DFT results

## Ti2AlC (space group P63/mmc), Nb migration by the vacancy mechanism, on Al's site, paired with a vacancy of Al
RPBE on r2SCAN geometries results
remark: not checked against measurements
solute–vacancy binding energy (positive = attractive): 0.07 eV

## cubic ruthenium monosilicide (space group Pm-3m), Mo diffusing by the vacancy mechanism, on the Si sublattice, in a pair with one Si vacancy
RPBE on r2SCAN geometries results
remark: not checked against measurements
solute–vacancy binding energy (positive = attractive): 0.22 eV

## cubic hafnium nitride (space group Fm-3m), In diffusing by the vacancy mechanism, on the Hf sublattice, in a pair with one Hf vacancy
PBEsol on r2SCAN geometries results
remark: not checked against measurements
solute–vacancy binding energy (positive = attractive): 0.16 eV

## ScAl (space group Pm-3m), Y migration by the vacancy mechanism, on Sc's site, paired with a vacancy of Sc
PBEsol on r2SCAN geometries results
remark: not checked against measurements
solute–vacancy binding energy (positive = attractive): 0.11 eV

## MoP (space group P-6m2), Bi migration by the vacancy mechanism, on Mo's site, paired with a vacancy of Mo
RPBE on r2SCAN geometries results
remark: not checked against measurements; a structure wasn't relaxed in its final electronic state
solute–vacancy binding energy (positive = attractive): 0.48 eV

## cubic nickel monoaluminide (space group Pm-3m), In diffusing by the vacancy mechanism, starting from an In_Ni–V_Ni pair, whose minimum-energy arrangement puts In on the Al sublattice
DFT (r2SCAN) results
remark: not checked against measurements; the host rearranges differently round the pair and the lone vacancy
solute–vacancy binding energy (positive = attractive): 0.43 eV

## hexagonal tantalum nitride (space group P-62m), Ru diffusing by the vacancy mechanism, on the Ta sublattice, in a pair with one Ta vacancy
RPBE on r2SCAN geometries results
remark: not checked against measurements; may not be converged with the cell's size
solute–vacancy binding energy (positive = attractive): 0.01 eV

## cubic niobium carbide (space group Fm-3m), Pt diffusing by the vacancy mechanism, on the C sublattice, in a pair with one C vacancy
DFT (r2SCAN) results
remark: not checked against measurements
solute–vacancy binding energy (positive = attractive): -0.01 eV

## RuAl (space group Pm-3m), Cd migration by the vacancy mechanism, on Al's site, paired with a vacancy of Al
DFT (r2SCAN) results
remark: not checked against measurements; a structure wasn't relaxed in its final electronic state; the vacancy wasn't relaxed in its final electronic state; in the lowest pair an atom of Ru has filled the Al vacancy and left its own site empty
solute–vacancy binding energy (positive = attractive): 0.57 eV

## orthorhombic zirconium disilicide (space group Cmcm), W diffusing by the vacancy mechanism, substitutional on the Zr site, bound to V_Zr, lattice parameters c < a < b
DFT (r2SCAN) results
remark: not checked against measurements
solute–vacancy binding energy (positive = attractive): 0.45 eV

## tetragonal iridium oxide (space group P42/mnm), Ti diffusing by the vacancy mechanism, on the Ir sublattice, in a pair with one Ir vacancy
RPBE on r2SCAN geometries results
remark: not checked against measurements
solute–vacancy binding energy (positive = attractive): 0.31 eV

## cubic OsAl (space group Pm-3m), Y diffusing by the vacancy mechanism, on the Al sublattice, in a pair with one Al vacancy
optB86b-vdW on r2SCAN geometries results
remark: not checked against measurements; in the lowest pair an atom of Os has filled the Al vacancy and left its own site empty
solute–vacancy binding energy (positive = attractive): 0.63 eV

## trigonal ditungsten carbide (space group P-31m), Cr diffusing by the vacancy mechanism, on the W sublattice, in a pair with one W vacancy
optB86b-vdW on r2SCAN geometries results
remark: not checked against measurements
solute–vacancy binding energy (positive = attractive): 0.14 eV

## hexagonal tantalum disilicide (space group P6222), Be diffusing by the vacancy mechanism, on the Si sublattice, in a pair with one Si vacancy
DFT (r2SCAN) results
remark: not checked against measurements
solute–vacancy binding energy (positive = attractive): -0.09 eV

## cubic titanium carbide (space group Fm-3m), In diffusing by the vacancy mechanism, on the C sublattice, in a pair with one C vacancy
optB86b-vdW on r2SCAN geometries results
remark: not checked against measurements
solute–vacancy binding energy (positive = attractive): 0.12 eV

## hexagonal niobium nitride (space group P-6m2), In diffusing by the vacancy mechanism, on the N sublattice, in a pair with one N vacancy
RPBE on r2SCAN geometries results
remark: not checked against measurements
solute–vacancy binding energy (positive = attractive): 0.65 eV

## Ni3Si (space group Pm-3m), In migration by the vacancy mechanism, starting from In on Ni's site and a vacancy of Ni, whose lowest pair has In moved to Si's site
RPBE on r2SCAN geometries results
remark: not checked against measurements; the host rearranges differently round the pair and the lone vacancy
solute–vacancy binding energy (positive = attractive): 0.56 eV

## cubic rhodium aluminide (space group Pm-3m), Sc diffusing by the vacancy mechanism, on the Rh sublattice, in a pair with one Rh vacancy
RPBE on r2SCAN geometries results
remark: not checked against measurements; may not be converged with the cell's size
solute–vacancy binding energy (positive = attractive): 0.27 eV

## orthorhombic titanium monosilicide (space group Pnma), Bi diffusing by the vacancy mechanism, substituting for Si, with an Si vacancy partner, cell setting b < c < a
RPBE on r2SCAN geometries results
remark: not checked against measurements
solute–vacancy binding energy (positive = attractive): 1.26 eV

## trigonal diniobium nitride (space group P-31m), vanadium diffusing by the vacancy mechanism, on the Nb sublattice, in a pair with one Nb vacancy
PBEsol on r2SCAN geometries results
remark: not checked against measurements
solute–vacancy binding energy (positive = attractive): 0.14 eV

## trigonal Ni2Al3 (space group P-3m1), In diffusing by the vacancy mechanism, on the Al sublattice, in a pair with one Al vacancy
PBEsol on r2SCAN geometries results
remark: not checked against measurements; the host rearranges differently round the pair and the lone vacancy; in the lowest pair an atom of Ni has filled the Al vacancy and left its own site empty
solute–vacancy binding energy (positive = attractive): 0.57 eV

## trigonal divanadium nitride (space group P-31m), Os diffusing by the vacancy mechanism, substituting for V, as a complex with a vacant V site
DFT (r2SCAN) results
remark: not checked against measurements
solute–vacancy binding energy (positive = attractive): 0.54 eV

## orthorhombic titanium disilicide (space group Cmcm), Ir diffusing by the vacancy mechanism, on the Si site, paired with a V_Si, axes a < c < b
DFT (r2SCAN) results
remark: not checked against measurements
solute–vacancy binding energy (positive = attractive): -0.15 eV

## cubic zirconium carbide (space group Fm-3m), Ge diffusing by the vacancy mechanism, on the Zr sublattice, in a pair with one Zr vacancy
PBEsol on r2SCAN geometries results
remark: not checked against measurements
solute–vacancy binding energy (positive = attractive): 3.37 eV

## hexagonal palladium silicide (space group P-62m), In diffusing by the vacancy mechanism, on the Pd sublattice, in a pair with one Pd vacancy
DFT (r2SCAN) results
remark: not checked against measurements; the host rearranges differently round the pair and the lone vacancy
solute–vacancy binding energy (positive = attractive): 0.37 eV

## hexagonal hafnium diboride (space group P6/mmm), W diffusing by the vacancy mechanism, on the Hf sublattice, in a pair with one Hf vacancy
PBEsol on r2SCAN geometries results
remark: not checked against measurements; may not be converged with the cell's size
solute–vacancy binding energy (positive = attractive): 0.65 eV

## CuAl2 (space group I4/mcm), Cd migration by the vacancy mechanism, on Al's site, paired with a vacancy of Al
optB86b-vdW on r2SCAN geometries results
remark: not checked against measurements
solute–vacancy binding energy (positive = attractive): 0.44 eV

## tetragonal Ti2CN (space group I41/amd), Au diffusing by the vacancy mechanism, alloy with ordered site occupancy, diffusing atom at a Ti lattice site, forming a pair with a missing Ti atom
PBEsol on r2SCAN geometries results
remark: not checked against measurements; the host rearranges differently round the pair and the lone vacancy
solute–vacancy binding energy (positive = attractive): 1.00 eV

## hexagonal Ti2AlN (space group P63/mmc), Bi diffusing by the vacancy mechanism, on the Al sublattice, in a pair with one Al vacancy
PBEsol on r2SCAN geometries results
remark: not checked against measurements
solute–vacancy binding energy (positive = attractive): 0.48 eV

## cubic zirconium nitride (space group Fm-3m), Fe diffusing by the vacancy mechanism, on the Zr sublattice, in a pair with one Zr vacancy
DFT (r2SCAN) results
remark: not checked against measurements
solute–vacancy binding energy (positive = attractive): 0.05 eV

## CoSi2 (space group Fm-3m), Ni migration by the vacancy mechanism, starting from Ni on Si's site and a vacancy of Si, whose lowest pair has Ni moved to Co's site
PBEsol on r2SCAN geometries results
remark: not checked against measurements; the host rearranges differently round the pair and the lone vacancy
solute–vacancy binding energy (positive = attractive): 0.42 eV

## tetragonal molybdenum disilicide (space group I4/mmm), Bi diffusing by the vacancy mechanism, on the Si sublattice, in a pair with one Si vacancy
RPBE on r2SCAN geometries results
remark: not checked against measurements; may not be converged with the cell's size
solute–vacancy binding energy (positive = attractive): 1.11 eV